Within r2SCAN+SOC, TiNiRhPd (No. 47) is found to have an orbital magnetic moment of rhodium with spins along c of 0.017 Bohr magnetons and an orbital magnetic moment of palladium with spins along c of 0.010 Bohr magnetons.

Within GW (G0W0 from r2SCAN), KTb2CuS4 (No. 63) (remark: 4f levels left out) is found to have a computed direct gap E_g^dir of 2.39 eV.

BaFeB (No. 129) was studied in r2SCAN+rVV10, where its occupation n_5p per Ba atom equals 6.0, its band center ε_5p − E_F of occupied Ba states equals -14.10 eV, its occupation n_3d per Fe atom equals 6.9, its band center ε_3d − E_F of occupied Fe states equals -2.39 eV, its occupation n_2p per B atom equals 2.8 and its band center ε_2p − E_F of occupied B states equals -3.03 eV.

Within r²SCAN, Sc2Co2Cu (No. 127) is found to have a quadratic spin-wave dispersion coefficient of 1520 meV Å² and an exchange stiffness of 12 pJ/m.

Within r2SCAN+rVV10, Fd-3m Si(111) on P-6m2 InSe(0001) is found to have an interface separation energy of 0.78 J/m^2 and an interface dipole of -0.87 eV.

Al-site La complexed with O-site Cl in α-Al2O3 was studied in HSE (remark: Cl_O–La_Al(-1) is lower with its parts further apart; the host may rearrange around Cl_O–La_Al(-1); the host may rearrange around Cl_O(-1)), where its E_bind (Cl(O) (q = -1) + La(Al) (q = 0) -> (Cl(O)-La(Al)) (q = -1), positive = bound) equals 0.50 eV.

SiH (No. 164) (evaluated at temperature T = 300 K) was studied in r2SCAN+rVV10, where its c-axis lattice thermal conductivity equals 4.0 W m⁻¹ K⁻¹.

Within r2SCAN+rVV10, cubic AlAs(111)A/rhombohedral Sb2TeSe2(0001) is found to have an interface dipole of 0.11 eV.

The 197Au Mössbauer spectrum of Fe3Au2 (No. 139) was studied in r²SCAN, where its QS(Au) equals -0.57 mm/s, its principal component of the electric field gradient at the gold site equals -5.34 ×10²¹ V/m² and its Au quadrupolar asymmetry parameter η_Q equals 0.11.

Within r2SCAN+U, EuGa2(SeO3)4 (No. 10) is found to have a Curie temperature of 0.17 K, a mean-field critical temperature of 0.56 K, a Weiss temperature of 0.56 K and a bandwidth of spin-wave excitations of 0.083 meV.

Within r2SCAN+SOC, MnNi3 (No. 47) is found to have a magnetocrystalline anisotropy coefficient of 0.11 MJ/m³, a magneto-crystalline anisotropy energy E_MCA of 0.0080 meV per magnetic atom, a μ₀H_a of 0.20 T, a magnetic hardness parameter κ of 0.26 and an upper limit of the energy product of 196 kJ/m³. In experiments on MnNi3 (L1_2, Pm-3m), the magnetic anisotropy constant is 0.03 MJ/m³.

Within r²SCAN, the 197Au Mössbauer spectrum of BaAu2In (P63/mmc) is found to have a QS(Au) of 2.68 mm/s, a principal component of the electric field gradient at the gold site of 25.2 ×10²¹ V/m² and an Au quadrupolar asymmetry parameter η_Q of 0.00.

Within r2SCAN+SOC, 1T'-MoTe2 (remark: The undoped crystal's own electrons and holes change the coefficient by 10 μV/K or more up to 10²⁰ per cm³ at 300 K, up to 10²¹ at 600 K and up to 10²¹ at 900 K, and the second set's often at heavier doping and lower temperature too. Those values, of which some even have their sign reversed, hang on the overlap, and on giving electrons and holes the same relaxation time. r2SCAN can close a real gap) is found to have an intrinsic Seebeck coefficient at 900 K of -3 μV/K.

CuSO4·H2O (P-1) (at 300 K) was studied in r²SCAN, where its phononic part of the thermal conductivity for heat flow along the crystallographic a axis equals 3.8 W m⁻¹ K⁻¹.

Within r2SCAN+rVV10, SiO2(100) (I-42d)/cubic SrO(100) is found to have an interface separation energy of 0.78 J/m^2 and an interface dipole of 1.83 eV.

C5H5AuClOP (No. 43) was studied in r2SCAN+rVV10, where its principal component of the electric field gradient at the gold site equals -50.5 ×10²¹ V/m², its Au quadrupolar asymmetry parameter η_Q equals 0.10, its Au quadrupolar coupling constant C_Q (absolute value) equals 668 MHz and its frequency of the uppermost Au NQR line equals 335 MHz.

BaIr4Ge6 (No. 121) was studied in r²SCAN, where its Ir quadrupolar coupling constant C_Q (absolute value) equals 255 MHz and its frequency of the uppermost Ir NQR line equals 129 MHz.

Within HSE, an O interstitial complexed with a H interstitial defect in monoclinic ZrO2 (No. 14) is found to have a metastable (0/1-) charge transition level above the VBM of 1.58 eV, a metastable (0/1-) charge transition level below the CBM of 3.71 eV, a metastable (2-/3-) charge transition level above the VBM of 3.05 eV and a metastable (2-/3-) charge transition level below the CBM of 2.24 eV.

V2MnPd6 (No. 12) was studied in r2SCAN+SOC, where its V orbital moment for magnetization along [1 0 −0.23] equals 0.010 Bohr magnetons, its Mn orbital moment for magnetization along [1 0 −0.23] equals 0.014 Bohr magnetons, its orbital moment μ_L of V for b-axis magnetisation equals 0.006 Bohr magnetons and its orbital moment μ_L of Mn for b-axis magnetisation equals 0.014 Bohr magnetons.

Within r2SCAN with HSE06 band edges, F-site O in KY3F10 (No. 225) (Wyckoff position 32f (0.39, 0.39, 0.39), at the chemical potential limit most favorable to the defect) is found to have a defect formation energy at the valence band maximum (q = +1) of 0.43 eV.

MnOF2 (No. 14) was studied in r2SCAN+U, where its average electron effective mass equals 4.30 m0.

Within r²SCAN, Tm(SO4)(OH) (No. 14) (evaluated at temperature T = 600 K) is found to have a 100 × τ_4ph⁻¹/τ_total⁻¹ for heat-carrying modes of 13 and a percentage contribution of tunneling to thermal conductivity of 40.

Within HSE06+SOC, BaSrAg2As2 (No. 164) is found to have a Seebeck coefficient S (undoped, DOS scattering, 600 K) of 14 μV/K.

Pd6Au2Ga (No. 136) was studied in r²SCAN, where its principal component of the electric field gradient at the gold site equals -4.81 ×10²¹ V/m², its Au quadrupolar asymmetry parameter η_Q equals 0.27, its Au quadrupolar coupling constant C_Q (absolute value) equals 63.6 MHz and its frequency of the uppermost Au NQR line equals 32.2 MHz.